crystal & symmetry & case & theory & remark & result \\
\hline
Bi4Te4I3Cl & Cm & - & PET-OMat-S+D3(BJ) (machine-learned potential) & - & volume per atom 36 Å3/atom \\
Zr2HfS4Se2 & Cm, No. 8 & - & r2SCAN+D3(BJ) & - & directional harmonic mean hole mass ⟨1/mh*⟩⁻¹ 0.729 m_0; highest phonon frequency at q = 0 for the cell used in the calculation 315.6 1/cm; excess enthalpy over a mechanical mixture of P31m Hf3S4Se2 and P31m Zr3S4Se2 0.361 meV atom⁻¹ \\
Ga2PdPtTi2 & P-6m2, No. 187 & at 12 GPa & N12 & - & wavenumber of the lowest-lying optical phonon at the Brillouin zone centre (negative if imaginary) 66.95 1/cm \\
MnKO2 & P2/c, No. 13 & - & HSE06 & - & net magnetization 0.0 μB/atom \\
CsK2ScP2O8 & P-3m1 & -2.4% uniaxial strain along [11-20] & r²SCAN & - & wavenumber of the lowest-lying optical phonon at the Brillouin zone centre (negative if imaginary) 37.88 1/cm; average high-frequency dielectric constant 2.841; directionally averaged long-wavelength refractive index 1.686 \\
LaInRb2I6 & R3, No. 146 & at 1 GPa & r²SCAN & without LO-TO splitting & highest Γ-point phonon frequency 134 1/cm \\
ZnCoMn2 & P4mm, No. 99 & at 5 GPa & HSE06 & doubtful: it relaxed to a cell whose proportions differ from the given one's by over 8% & calculated electronic band gap 0.0 eV \\
PdRb2H6 & Fm-3m, No. 225 & at 3 GPa & PBEsol & - & wavenumber of the lowest-lying optical phonon at the Brillouin zone centre (negative if imaginary) 91.62 1/cm; average high-frequency dielectric constant 3.098; directionally averaged long-wavelength refractive index 1.760; Δn (ne − no) 0.000 \\
HfZrZn2 & P4mm & - & LDA & - & volume per atom 17 Å3/atom \\
Ti3ZnN2 & P63/mmc & - & PBEsol & - & heat of formation -1.4 eV/atom \\
Al2GaIn5O12 & P1, No. 1 & +2% biaxial strain in the (100) plane & r²SCAN & - & strain energy 7.099 meV atom⁻¹; mean in-plane stress σ∥ (positive = tensile) 4.805 GPa \\
InZnZr4N2 & P-6m2, No. 187 & on the lattice of Ti4ZnInN2 & LDA & - & calculated electronic band gap 0.0 eV \\
IrNaTe2 & P-3m1, No. 164 & - & HSE06 & - & elastic constant C13 30.21 GPa; elastic constant C33 51.88 GPa; elastic constant C44 21.19 GPa; Poisson's ratio from the Hill-averaged bulk and shear moduli 0.261; vL (polycrystal) 3.429 km/s; polycrystalline transverse sound velocity 1.949 km/s \\
Li2TlAlSe4 & I-4 & -3% biaxial strain in the (001) plane & PBEsol & - & calculated electronic band gap 1.4 eV \\
Ga4InP5 & I-4, No. 82 & - & PBEsol & doubtful & CBM effective mass 0.10 m_0 \\
Lu2S2Se & Immm & - & PET-MAD-S 1.6 (machine-learned potential) & - & Voigt–Reuss–Hill shear modulus 34.56 GPa; Young's modulus (Voigt–Reuss–Hill average) 85.39 GPa; Poisson's ratio from the Hill-averaged bulk and shear moduli 0.236; vL (polycrystal) 3.943 km/s; polycrystalline transverse sound velocity 2.319 km/s; θD from elastic constants 260.0 K \\